1. a-Al2O3 with OH coverage of 7.2 nm⁻², surface Al atom (bonded to 5 O, and to N of the adsorbate; 1.9 Å below the adsorbate-free surface's top heavy atom) beside intact adsorbed HNMe2, at a coverage of 0.90/nm²: HSE06 ΔSCF on r2SCAN+rVV10 geometries (remark: one small patch, and a learned potential made the glass; the surface is metastable, as it has a lower form; its calibration, in a metal, may not carry over) core-level Al 2p3/2 binding energy (from the vacuum level of the adsorbate-free surface, calibrated to one measured line) 79.71 eV